First-principles data

Q: What does DFT-PBEsol give for a neutral Zn vacancy in CdZnSSe in R3m (28-atom cell)?
A: The mean outward NN displacement Δr around the defect is -0.095 Å and the greatest distance moved by any host atom is 0.176 Å.

Task: estimate the DFT-PBE result for a neutral S vacancy (VS) in wurtzite zinc sulphide (36-site supercell).
Answer: mean outward NN displacement Δr around the defect -0.234 Å and greatest distance moved by any host atom 0.560 Å